DFT results

Formula, Case, Theory, Remark, Adsorption energy E_ads (negative = exothermic) [eV]
HfCl4 adsorbed on bare α-quartz SiO2(0001) with siloxane-bridge termination, "coverage 0.70 per nm², intact", r2SCAN+rVV10, not checked against measurements, -0.39